DFT results

L21 Ni2ZnGe, (110) face, spin polarization neglected; r2SCAN; surface energy: 1.1 J/m²